Q: What does rev-vdW-DF2 give for Ge₂InGaTe₅ (P3m1) (ε_biax = +1% in the (0001) plane)?
A: The strain normal to the (0001) plane is -1.199 %.

Q: What does r²SCAN give for VTaCN (P3m1)?
A: The density of states within about 0.2 eV of the Fermi level is 0.650 states/eV per atom and the mean Fermi velocity is 2.925 10⁵ m/s.

Q: What does LDA give for Ti₅Ge₃ (P6₃/mcm) (ε_biax = -2% in the (0001) plane)?
A: The density of states within about 0.4 eV of the Fermi level is 0.742 states/eV per atom.

Task: estimate the r²SCAN result for nickel disilicide (NiSi₂) (I4/mmm).
Answer: formation energy 0.12 eV per atom
Experiment gives NiSi2 (Fm-3m) a formation enthalpy of -94.5 kJ/mol (298 K).

Q: What does WC give for IrCo (R3̄m) (ε_biax = -0.8% in the (0001) plane)?
A: The net magnetic moment is 0.00 μB per atom.

Q: What does PBE give for zinc-blende hafnium carbide (F4̄3m) (uniaxially strained by +3% along [001], zero transverse strain) (remark: doubtful)?
A: The mean electron effective mass is 0.49 electron masses.

Q: What does PBEsol give for BaSrHfTiO6 (Pmmm) (-3% uniaxial strain along [001])?
A: The volume is 12.9 Å³ per atom.

Q: What does LDA give for Ge2TaSbTe5 (P3m1)?
A: The density of states within about 0.2 eV of the Fermi level is 0.603 states/eV per atom.

Q: What does PBEsol give for CdHgSTe (P4/mmm) (pressurized to 1.5 GPa)?
A: The density of states within about 0.2 eV of the Fermi level is 0.302 states/eV per atom and the mean Fermi velocity is 7.370 10⁵ m/s.

Task: estimate the PBEsol result for ScInN₂ (P4/mmm).
Answer: calculated band gap 0.49 eV

Q: What does MACE-MPA-0 (machine-learned potential) give for InGa₄AlP₆ (R3) (ε_biax = -1% in the (0001) plane)?
A: The energy relative to the unstrained cell is 2.329 meV/atom and the mean in-plane stress, positive in tension is -1.731 GPa.

Q: What does BLYP give for Fe₄Pt (R3̄m) (in the Fe₄Co lattice)?
A: The density of states within about 0.2 eV of the Fermi level is 0.844 states/eV per atom, the spin polarisation near the Fermi level is -39.13 % and the largest spin moment on one atom is 2.564 μB.

Task: estimate the rev-vdW-DF2 result for Hf₂ZrSe₆ (P3̄m1) (ε_biax = -0.8% in the (0001) plane).
Answer: calculated smallest direct gap 1.076 eV

Task: estimate the PBE+D3(BJ) result for MoSeTe (R3m) (ε_biax = -2.4% in the (0001) plane).
Answer: energy relative to the unstrained cell 15.50 meV/atom and mean in-plane stress, positive in tension -4.804 GPa

Task: estimate the PW91 result for gallium antimonide (GaSb).
Answer: Vickers hardness (empirical estimate) 4.377 GPa, longitudinal speed of sound in a polycrystal 3.988 km/s, transverse speed of sound in a polycrystal 2.334 km/s and elastic Debye temperature 248.3 K
When it is measured, the Knoop hardness is 450 kgf/mm², or 4.41 GPa (25 g load, orientation-dependent), the longitudinal speed of sound is 4.26 km/s (298 K), the transverse speed of sound is 2.52 km/s and the Debye temperature is 274 K (zincblende, 200 K, calorimetric).

Q: What does PBE0@PBE give for InGa₄AlN₆ (P3m1)?
A: The calculated smallest direct gap is 2.697 eV.

Q: What does PBEsol give for In₃NPAs (P3m1) (uniaxially strained by +1.5% along [0001], zero transverse strain)?
A: The density of states within about 0.2 eV of the Fermi level is 0.135 states/eV per atom.

Q: What does MACE-MPA-0 (machine-learned potential) give for scandium monogermanide (ScGe) (Cmcm) (ε_biax = +0.5% in the (100) plane)?
A: The volume is 19.4 Å³ per atom.

Task: estimate the GFN1-xTB (tight binding) result for Mo₃ReS₈ (Imm2) (+1.2% strain applied along the [100] axis) (remark: doubtful: it relaxed to a cell whose proportions differ from the given one's by over 8%).
Answer: volume 17.8 Å³ per atom

Q: What does PBE give for LaY₄P₅ (R3̄m)?
A: The density is 4.550 g/cm³, the mean distance to the nearest neighbour is 2.861 Å, the lattice constant a is 4.061 Å, the lattice constant c is 49.78 Å and the mean distance from the P site to its 6 nearest neighbours is 2.873 Å.

Task: estimate the PBEsol result for Sn3SiGe4 (Cm) (-0.75% uniaxial strain along [010]).
Answer: lattice constant a 14.13 Å, lattice constant b 4.174 Å, lattice constant c 7.341 Å, density 5.251 g/cm³, mean distance to the nearest neighbour 2.525 Å and shortest distance from Ge to its first shell of neighbours 2.473 Å

Q: What does MACE-MPA-0 (machine-learned potential) give for PbSnSeTe (P4/mmm) (+3% biaxial strain in (001), no Poisson relaxation)?
A: The energy relative to the unstrained cell is 16.88 meV/atom and the mean in-plane stress, positive in tension is 2.633 GPa.

Task: estimate the PBE+D3(BJ) result for HfZrBr₃Cl₃ (P31m) (pressurized to 2 GPa).
Answer: lattice constant a 6.300 Å, lattice constant c 5.999 Å, density 4.959 g/cm³, mean distance to the nearest neighbour 2.563 Å, shortest distance from Hf to its first shell of neighbours 2.506 Å and longest distance from Hf to its first shell of neighbours 3.042 Å

Task: estimate the rigid-ion Morse (force field) result for rhombohedral barium titanate (ε_biax = -1.2% in the (0001) plane) (remark: doubtful).
Answer: lowest optical phonon at the zone centre (negative if imaginary) 190.6 cm⁻¹